First-principles data

When interstitial F at the Σ7 (321)[-111] symmetric tilt grain boundary in CsCl-type NiAl (solute concentration per unit boundary area: 1.09 nm⁻²) is calculated with PBEsol + Landauer transport (remark: the same calculation in r2SCAN missed its lab check on pure metals' clean boundaries; may not be converged), the increase in resistance-area product over the clean boundary is 0.099 fΩ m², the AR is 0.809 fΩ m², the ⟨R⟩, average electron reflection probability is 45.9 % and the G/A (Landauer) is 0.5674 ×10¹⁵ S/m².
When interstitial C at the asymmetric 52.2° grain boundary (3 -4 0)/(2 -11 10) (Σ75) in bcc Mo (site ranked 133 of 140 from the most stable by a learned potential, 0.67 solute atoms per nm²) is calculated with LAK + Landauer transport (remark: the same calculation in r2SCAN missed its lab check on pure metals' clean boundaries), the increase in resistance-area product over the clean boundary is 0.019 fΩ m², the AR is 1.02 fΩ m², the 1 − T̄ for electrons incident from the (3 -4 0) grain (T̄ = mean transmission probability) is 54.0 %, the 1 − T̄ for electrons incident from the (2 -11 10) grain (T̄ = mean transmission probability) is 53.3 % and the G/A (Landauer) is 0.5270 ×10¹⁵ S/m².
We ran r2SCAN + Landauer transport on Al impurity at the hcp Ru (11-21)[1-100] symmetric tilt GB (occupying Ru lattice sites, 1.19 solutes per nm²) (remark: this method missed its lab check on pure metals' clean boundaries; may not be converged) and found that its increase in resistance-area product over the clean boundary is 0.092 fΩ m², its AR is 0.488 fΩ m², its ⟨R⟩, average electron reflection probability is 43.3 % and its G/A (Landauer) is 0.8879 ×10¹⁵ S/m².
When B at the Σ9 (221)[1-10] symmetric tilt boundary in face-centred cubic Rh (interstitial, 4.62 solute atoms/nm²) is calculated with r2SCAN + Landauer transport (remark: this method missed its lab check on pure metals' clean boundaries; may not be converged), the increase in resistance-area product over the clean boundary is 0.068 fΩ m², the AR is 0.472 fΩ m², the ⟨R⟩, average electron reflection probability is 51.6 % and the G/A (Landauer) is 1.093 ×10¹⁵ S/m².
When chlorine at the symmetric [1-10] tilt boundary Σ3 (112) of fcc iridium (occupying Ir lattice sites, 1.38 solutes per nm²) is calculated with r2SCAN + Landauer transport (remark: this method missed its lab check on pure metals' clean boundaries; may not be converged), the increase in resistance-area product over the clean boundary is 0.053 fΩ m², the AR is 0.628 fΩ m², the ⟨R⟩, average electron reflection probability is 55.6 % and the G/A (Landauer) is 0.8854 ×10¹⁵ S/m².
When interstitial H at the Σ3 (111)[1-10] symmetric tilt grain boundary in CsCl-type RuAl (solute concentration per unit boundary area: 1.62 nm⁻²) is calculated with PBEsol + Landauer transport (remark: the same calculation in r2SCAN missed its lab check on pure metals' clean boundaries; may not be converged), the increase in resistance-area product over the clean boundary is 0.060 fΩ m², the AR is 1.56 fΩ m², the ⟨R⟩, average electron reflection probability is 68.3 % and the G/A (Landauer) is 0.4379 ×10¹⁵ S/m².
When Ti substituting for Al at the (112)[1-10] symmetric tilt grain boundary in θ-CuAl2 (1.21 solute atoms per nm²) is calculated with PBEsol + Landauer transport (remark: the same calculation in r2SCAN missed its lab check on pure metals' clean boundaries; may include another fault beside the boundary; a lower structure may exist; may not be converged), the increase in resistance-area product over the clean boundary is 0.228 fΩ m², the AR is 0.744 fΩ m², the ⟨R⟩, average electron reflection probability is 43.3 % and the G/A (Landauer) is 0.5827 ×10¹⁵ S/m².
When O_i in bcc W at the asymmetric Σ75 GB (3 -4 0)/(2 -11 10), 52.2° (site at rank 38 of 117 in descending stability according to a machine-learned interatomic potential, solute atoms per area 0.66 nm⁻²) is calculated with r2SCAN + Landauer transport (remark: this method missed its lab check on pure metals' clean boundaries), the increase in resistance-area product over the clean boundary is 0.080 fΩ m², the AR is 1.70 fΩ m², the 1 − T̄ for electrons incident from the (3 -4 0) grain (T̄ = mean transmission probability) is 57.9 %, the 1 − T̄ for electrons incident from the (2 -11 10) grain (T̄ = mean transmission probability) is 58.3 % and the G/A (Landauer) is 0.3416 ×10¹⁵ S/m².
We ran LAK + Landauer transport on S at the Σ9 (114)[1-10] symmetric tilt grain boundary in fcc Cu (substituting for Cu, 3.69 solute atoms per nm²) (remark: the same calculation in r2SCAN missed its lab check on pure metals' clean boundaries; a lower structure may exist; may not be converged) and found that its increase in resistance-area product over the clean boundary is 0.36 fΩ m², its AR is 0.483 fΩ m², its ⟨R⟩, average electron reflection probability is 35.3 % and its G/A (Landauer) is 0.7311 ×10¹⁵ S/m².
When Ru substituting for Sc at the Σ5 (210)[001] symmetric tilt grain boundary in L12 Al3Sc (2.68 solute atoms per nm²) is calculated with r2SCAN + Landauer transport (remark: this method missed its lab check on pure metals' clean boundaries; may not be converged), the increase in resistance-area product over the clean boundary is 0.42 fΩ m², the AR is 1.95 fΩ m², the ⟨R⟩, average electron reflection probability is 52.9 % and the G/A (Landauer) is 0.2710 ×10¹⁵ S/m².
When Ti substituting for Si at the (113) twin boundary in C54 TiSi2 (1.4 solute atoms per nm², with a the shortest axis and c the longest) is calculated with PBEsol + Landauer transport (remark: the same calculation in r2SCAN missed its lab check on pure metals' clean boundaries; may not be converged), the increase in resistance-area product over the clean boundary is 0.090 fΩ m², the AR is 1.75 fΩ m², the ⟨R⟩, average electron reflection probability is 51.2 % and the G/A (Landauer) is 0.2931 ×10¹⁵ S/m².
We ran PBEsol + Landauer transport on the C interstitial at the (011) twin boundary of MnP-type NiSi (solute concentration per unit boundary area: 1.51 nm⁻²) (remark: the same calculation in r2SCAN missed its lab check on pure metals' clean boundaries; may not be converged) and found that its increase in resistance-area product over the clean boundary is -0.17 fΩ m², its AR is 1.61 fΩ m², its ⟨R⟩, average electron reflection probability is 47.9 % and its G/A (Landauer) is 0.2971 ×10¹⁵ S/m².